According to r2SCAN+rVV10, the (10-10) surface of Y2Fe3Al [#194] (13.4 Å film) has a density of states N(E) averaged over approximately EF ± 0.2 eV of 0.989 states/eV per atom, a spin polarization near EF of -30.81 % and a largest local spin magnetic moment μ_spin of 2.794 Bohr magnetons.
According to HSEsol+SOC, the (001) surface of Ti4MoC4 [#87] (8.6 Å film) has a work function of 4.1 eV.
At the SevenNet-0 (machine-learned potential) level, YSc3Al4O12 [#6] shows a vt (polycrystal) of 4.858 km s⁻¹ and a ΘD (elastic) of 752.8 K.
According to PBEsol, neutral antisite Fe on the Mg sublattice (site 2 of 2) in Mg2FeRh4Ge [#123] (32-atom cell) has a density of states N(E) averaged over approximately EF ± 0.4 eV of 0.499 states/eV per atom, a spin polarization near EF of -47.88 %, a net spin magnetisation per cell of 22.47 Bohr magnetons and a largest local spin magnetic moment μ_spin of 3.314 Bohr magnetons.
According to MACE-MPA-0 (machine-learned potential), IrInO4 [#14] has an atomic volume of 12 Å^3/atom.
According to LDA, GaAl3B4CN7 [#1] (far pair) (remark: doubtful: it includes the strain energy of another functional's geometry) has an E(pair) − E(isolated defects) of -1.656 eV.
According to HISS, CrCoPt2 [#123] (remark: doubtful) has a Hill shear modulus of 87.40 GPa, an E_Hill of 222.1 GPa, an elastic stiffness coefficient c11 of 244.6 GPa, an elastic stiffness coefficient c12 of 145.4 GPa, an elastic stiffness coefficient c13 of 112.3 GPa and an elastic stiffness coefficient c33 of 229.2 GPa.
At the HSE06 level, the (110) surface of double perovskite NaBa2O6I (8.8 Å film) shows an electron affinity of 2.8 eV.
At the HSE06 level, a neutral Sb-on-Ag antisite in Pd6AgSb [P4/mmm] (32-atom cell) shows a density of states N(E) averaged over approximately EF ± 0.4 eV of 0.431 states/eV per atom.
According to r²SCAN, the (11-20) surface of Cs3K2AuAs2 [#166] (14.9 Å film) has a mean nearest-neighbor separation of 3.092 Å, a film thickness (nucleus to nucleus) of 12.78 Å and a minimum nearest-neighbour distance of 2.513 Å.
At the PBEsol+DMFT level, the (100) surface of Zr2Co2Al [#127] (3.4 Å film) shows a largest local d moment surviving at long times in the paramagnet of 0.079 Bohr magnetons, a largest instantaneous d-shell moment m_inst of 1.434 Bohr magnetons and a quasiparticle mass renormalization of 1.138.
According to LDA, In at the Y position in YSi2 [#191] (1 in 8) has a density of states N(E) averaged over approximately EF ± 0.4 eV of 0.506 states/eV per atom.